Calculated properties

Task: estimate the hybrid DFT (HSE06) result for Ag₂IrCl₆ (R-3, no. 148).
Answer: maximum absolute site-projected moment within Ir spheres 0.52 Bohr magnetons

Q: What does DFT (r2SCAN) give for LiMgPtAl (F-43m, no. 216)?
A: The Fermi-level density of states g(E_F) in the presence of SOC is 0.31 per eV per atom and the E_coh with spin-orbit coupling is 3.77 eV per atom.

Q: What does r2SCAN+rVV10 give for CaAgSbTe₃ (P2₁/m, no. 11)?
A: The electron effective mass along [010] is 0.14 mₑ, the electron mass 3° off the a-axis is 0.34 mₑ and the electron effective mass m_e* at 3° from the (001) normal is 3.3 mₑ.

Q: What does hybrid DFT (HSE06) give for MgFeAlCr₃O₈ (P1, no. 1)?
A: The calculated band-gap energy is 3.25 eV.

Q: What does DFT (r2SCAN) give for TaMnCo₄ (F-43m, no. 216)?
A: The C11 is 267 GPa, the C12 is 165 GPa and the C44 is 114 GPa.

Q: What does DFT (r2SCAN) give for ScPd₂Si₂ (I4/mmm, no. 139)?
A: The E_form is -0.84 eV per atom.

Task: estimate the r2SCAN+rVV10 result for Tl₃Pm₂AcTe₆ (C2/m, no. 12).
Answer: hole effective mass at 4 degrees from the direction perpendicular to the ab plane 0.22 mₑ and effective hole mass at right angles to that direction 0.27 mₑ

Task: estimate the DFT (r2SCAN) result for Ba₃Cu₂Zn₄ (P-6m2, no. 187).
Answer: absorption cross section per unit volume of a small sphere in water from 400 to 700 nm 34 μm²/μm³ and absorption cross section per unit volume of a small sphere in water from 700 to 1350 nm 5.5 μm²/μm³

Q: What does hybrid DFT (HSE06) give for CrPu(BO₃)₂ (R-3, no. 148)?
A: The calculated min. direct gap is 3.18 eV.

Q: What does DFT (r2SCAN) give for Pt₂AuIn (Pmmm, no. 47)?
A: The 450 nm reflectance is 53 %, the 550 nm reflectance is 54 %, the 633 nm reflectance is 57 % and the 650 nm reflectance is 59 %.

Q: What does DFT (r2SCAN) give for TaMoRhPt (Pmmm)?
A: The mean atomic volume is 15.3 A^3/atom.

Task: estimate the DFT (r2SCAN) result for PdCu₂Zn₅ (I4/mmm, no. 139).
Answer: width of the energy range where the principal components of Re ε differ in sign 0.00 eV and interband ε_2 averaged over 800–2500 nm 26